Computed values

Q: What does r2SCAN+rVV10 with HSE06 band edges give for P6/mmm NbB2(10-11) on P21/c La2SiO5(010) (remark: this method failed a lab check: a barrier's change between two metals on one substrate)?
A: The electron injection barrier is 2.65 eV and the hole injection barrier is 3.59 eV.

Q: What does r2SCAN+rVV10 give for trigonal Ta₂C (101̄0) on columbite MgNb₂O₆ (110) (remark: this method failed a lab check: work of separation)?
A: The ideal work of separation is 2.71 J m⁻².